DFT results

Al(Si) in Si4Ge3C (P-43m, no. 215) (25% Al doping) was studied in AM05, where its density of states within about 0.4 eV of the Fermi level equals 0.273 states/eV per atom.
Within PBEsol, the (010) face of Ti4CN3 (C2/m, no. 12) (slab thickness = 6.0 Å) (remark: doubtful) is found to have a density of states within about 0.2 eV of the Fermi level of 0.516 states/eV per atom.
Within LDA, P(S) (site 3 of 4) in NbW3S8 (P-6m2, no. 187) (1 out of 24) (remark: doubtful) is found to have a density of states within about 0.4 eV of the Fermi level of 0.263 states/eV per atom.
The (010) face of Bi3SbSeTe5 (Cm, no. 8) (slab thickness = 6.5 Å) was studied in PBE+D3 (remark: doubtful: the cell's symmetry or starting geometry may have kept it from a lower structure), where its electron affinity equals 3.91 eV.
A two-dimensional crystal of tetragonal SnO (N = 3 layers) was studied in r2SCAN+D3(BJ), where its electron affinity equals 3.78 eV. In the lab, SnO (P4/nmm) shows an electron affinity of 3.8 eV (printed film about 4 nm thick, UPS).
Within EAM (force field), the (001) face of W2Ag (Fmmm, no. 69) (slab thickness = 6.9 Å) is found to have a surface energy of 3.08 J/m².
The (110) face of rocksalt PbSe (Fm-3m, no. 225) (slab thickness = 11.0 Å) was studied in r2SCAN+rVV10, where its electron affinity equals 4.32 eV. Experiment gives PbSe (Fm-3m) an electron affinity of 4.2 eV.
Within PBE, La2BrCl5 (Pm) is found to have a calculated band gap of 3.54 eV.